Compound  Symmetry  System  Method  Remark  Result
loss of one H atom from adsorbed HCOOH to the Ir(111) surface, leaving HCOO* and H*, at a PF₃ precoverage of 2.9 per nm²  -  A = 1.03 nm²  optB88-vdW//rev-vdW-DF2  the same calculation in rev-vdW-DF2 missed its lab check on clean surfaces' barriers; any barrier to entering the layer is left out  energy of the transition state relative to the gas-phase reactant -0.42 eV
gas-phase reaction of Ta((CH₃)₃CN)(N(CH₃)₂)3 with SiH₄ to form the addition product Ta((CH₃)₃CNH)(N(CH₃)₂)3(SiH₃)  -  -  ωB97X-D3(BJ)  -  H-Si distance (broken bond, in the product) 2.69 Å; H-Si Mayer bond order (broken bond, in the product) 0.00; Ta-Si distance (new bond in the product) 2.62 Å; Ta-Si Mayer bond order (new bond in the product) 0.96; H-N distance (new bond in the product) 1.01 Å; H-N Mayer bond order (new bond in the product) 0.93
reaction Co(CO)₄* → Co(CO)₃* + CO* on Al/Co-terminated CoAl(110) precovered with 4.4 H per nm²  -  A = 0.91 nm²  optB88-vdW//rev-vdW-DF2  the same calculation in rev-vdW-DF2 missed its lab check on clean surfaces' barriers; it may split as it lands  activation barrier from the adsorbed reactant 0.05 eV
Mo (molybdenum)  Im3̄m, No. 229  foreign Bi atom on the (110) crystal face, (5 4 1̄) vicinal without reconstruction, 11.5 Å wide terraces separated by steps running along [11̄1], Bi–Bi spacing 8.1 Å parallel to the steps, with respect to Bi replacing an outermost-layer Mo atom midway between steps  r2SCAN+rVV10 on rescaled PBEsol geometries  not checked against measurements; the guest largely left this site as it relaxed  site energy (in place of a top-layer Mo atom at the step's foot) 1.45 eV
GaAs (gallium monoarsenide)  -  point defect Zr_{Ga}, charge 0, spin 1/2, about D2 symmetry, nucleus: Ga with 4 As at 2.45 Å, 8.03 Å from the atom with the most spin, mean of 4 alike  r2SCAN on HSE06 geometries  another electronic state than HSE06's; the isotropic part lacks core polarization; in a test radical the isotropic part was over 25% off the all-electron value  isotropic ⁶⁹Ga hyperfine coupling a -0.64 MHz; axial ⁶⁹Ga hyperfine coupling b (A∥ = a + 2b) -0.09 MHz
MoN (molybdenum mononitride)  Pnma, No. 62  Fe diffusing interstitially, b < c < a  RPBE on r2SCAN geometries  not checked against measurements; the perfect host can distort, which makes this less sure  migration barrier (along [010]) 3.56 eV; upper bound on the migration barrier (in all three dimensions) 3.93 eV; solution energy at the highest saddle (against bulk Fe) 7.00 eV
alpha-quartz silicon(IV) oxide  -  Zr_{Si}-Zr_{Si} pair, N↑ − N↓ equivalent to 0 μB at q = 0 and 1 μB at q = -1, higher-lying local minimum at q = -1  r2SCAN + one-dimensional multiphonon theory with HSE06 coupling  the same atoms are lower as another defect; the pair isn't bound at some charges; one vibration describes it poorly; such values missed their lab check badly, and real capture can be far faster  direct multiphonon capture cross-section at 300 K (electron capture at charge 0) 2.6e-19 cm²
clean, dimerized Si₀.₅Ge₀.₅(100) with p(2x2) dimer buckling  -  intact adsorbed SiMe2(NMe2)2, surface concentration Γ = 0.82 nm⁻²  r2SCAN on r2SCAN+rVV10 geometries  one random arrangement of the alloy; at best metastable, as a reacted form is lower  shift of the vacuum level by the adsorbate (relative to the adsorbate-free surface) -1.47 eV